First-principles data

Au3Ge2 (100) surface [#2], 9.8 Å thick by BEEF-vdW → work function 4.75 eV
Sc8Ge3BiTe4 [R-3m] by r2SCAN → density of states within about 0.4 eV of the Fermi level 0.251 states/eV per atom
Zr3O [R-3c] by rev-vdW-DF2 → density of states within about 0.4 eV of the Fermi level 0.619 states/eV per atom
BiGaO3 (001) surface [#62], 10.8 Å thick by PBEsol (remark: doubtful: the cells may differ in a second way, such as a distortion that only some of them made, so their differences needn't come from the stated change) → surface energy 0.62 J/m2
CoPd3 [#123] by HSE06 → density of states within about 0.4 eV of the Fermi level 0.322 states/eV per atom, spin polarisation near the Fermi level -25.40 %, largest spin moment on one atom 2.442 μB; vs experiment: CoPd3 (phase not stated): ordered moment = 2 μB (for Co, neutron diffraction)
Mg2LaPd [Cmcm] by r²SCAN+SOC (remark: doubtful: it includes the strain energy of another functional's geometry) → formation energy -0.54 eV/atom
Y4SbAsSe2 [#10], W(Sb), 1/4 substitution by r²SCAN+SOC (remark: doubtful: it includes the strain energy of another functional's geometry) → substitution energy 6.37 eV
BaZnSn2 (001) surface [#63], 7.1 Å thick by HSE06 (remark: doubtful: it includes the strain energy of another functional's geometry) → surface energy 0.61 J/m2